First-principles data

At the PET-OMAD-S (machine-learned potential) level, LuPO$_4$ [I4$_1$/amd, no. 141] (in the LaPO$_4$ lattice) (remark: without LO-TO splitting) shows an ω$_{max}$(Γ) of 917 1/cm.

According to PET-OMat-S (machine-learned potential), Pb$_7$Se$_6$Te [C2/m, no. 12] (remark: without LO-TO splitting) has an ω$_{max}$(Γ) of 135 1/cm.